Computed values

bilayer of ZrSSe (S-Zr-Se from the bottom) on ZrSSe (Se-Zr-S from the bottom) in AcB AcB stacking, stacking notation starts at the bottom, capitals mark anions
functional: HSE06-D3(BJ) on r2SCAN+rVV10 geometries
remark: not checked against measurements; sensitive to the layer spacing, which this method didn't relax
energy relative to AcB CbA stacking: -31.49 meV per unit cell

bilayer of HfSSe (S-Hf-Se from the bottom) on HfSSe (Se-Hf-S from the bottom) in AcB BaC stacking, stacking notation starts at the bottom, capitals mark anions
functional: LDA
remark: not checked against measurements
energy relative to AcB CbA stacking: 31.19 meV per unit cell
interlayer spacing between the facing atomic planes: 3.372 Å